DFT results

formula  space group  system  theory  remark  result
Bi₄STe₄Se  Cm, no. 8  -  r²SCAN+D3(BJ)  -  volume 32.5 Å3/atom
CaNiIn2  -  (001) film, about 8 Å thick, with Sn for the outermost In  r²SCAN  -  calculated E_g 0.00 eV
YSrSe₂F  P4/nmm, no. 129  (101) facet, 7.8 Å film  GGA-PBEsol  -  valence band maximum below the vacuum level 4.06 eV
SnAl₃Pt₄La₂  P-4m2, no. 115  neutral point defect La_Al (4-fold site), 30-atom cell  HSE06  -  density of states within about 0.4 eV of the Fermi energy 0.443 states/eV per atom
BaO  P4₂/mnm, no. 136  point defect La_Ba, 1 in 16  r²SCAN+D3(BJ)  doubtful  cell spin magnetic moment 0.250 μB; largest atomic spin magnetic moment 0.006 μB
SnZrS₂Se₂  Pmn2₁, no. 31  atomically thin sheet, 1 layer  GGA-PBEsol  -  calculated E_g 0.22 eV
IrCo2  P-6m2  (11-20) surface, 3.9 Å film  HISS  not the ground state  calculated E_g 0.00 eV
MoNb₂CN₂  P3m1, no. 156  point defect Pb_Nb (next to 3 C and 3 N), 1 in 8  r²SCAN-L  -  density of states within about 0.4 eV of the Fermi energy 0.189 states/eV per atom
NiSi₂  Fm-3m, no. 225  point defect Ag_Si, 1 in 16  GAM  -  substitutional energy 1.93 eV
LuAgSn  P63mc  -  GGA-PBEsol  -  formation energy from the elements -0.57 eV/atom
InAg₃  I4/mmm, no. 139  (100) facet, 8.3 Å film  optB88-vdW  doubtful  density of states within about 0.2 eV of the Fermi energy 0.310 states/eV per atom
TlRbI₂  R3m, no. 160  (11-20) facet, 9.8 Å film  HSE06  -  mean nearest-neighbour (NN) spacing 3.406 Å; film thickness measured between the outermost atomic centers 7.487 Å; closest atom–atom distance 3.326 Å